First-principles data

## ThAu₂In, (110)-cut slab, approximately 12 Å thick, with Hg on the outermost Au sites
HSE06 results
work function: 3.96 eV

## Sc₂HfIr₃ (110) (P4/mmm), 8.8 Å thick film
r2SCAN results
work function: 4.25 eV

## SrRhGa₃ (100) (I4mm), 10.8 Å thick film
HSEsol results
work function: 3.64 eV

## La3IrAu (Cmcm), (110) surface, 11.9 Å film
BEEF-vdW results
work function: 3.03 eV

## PtNi₅ (101) (P4/mmm), 12.5 Å thick film
r2SCAN+rVV10 results
work function: 4.59 eV

## Pd2AuBi, (110) film, about 9 Å thick, with Ag for the outermost Au
LDA results
work function: 4.65 eV

## Ni₂InGa₂, (101̄0)-cut slab, thickness t ≈ 11 Å (ordered-cell indices), Pb substitution at the outermost Ga sites
LDA results
work function: 4.36 eV

## CrRh₃, (100)-cut slab, approximately 8 Å thick, with Pt on the outermost Cr sites
LDA results
work function: 5.39 eV

## ScAu₂Zn₂Ga (112̄0) (P3̄m1), 8.9 Å thick film
r2SCAN results
work function: 4.27 eV

## ordered Hf₀.₅Zr₀.₅B₂ (112̄0) (P6/mmm), 4.7 Å thick film
r2SCAN+SOC results
work function: 4.06 eV

## CoNi3 (Imm2), (100) surface, 4.9 Å film
r2SCAN results
work function: 4.35 eV

## GeSiC (010) (Cm), 6.6 Å thick film
PBEsol results
work function: 4.52 eV